DFT results

At the GGA-PBE level, LiAg2 [P-3m1] (remark: without LO-TO splitting) shows a top zone-centre optical mode of 349 cm-1.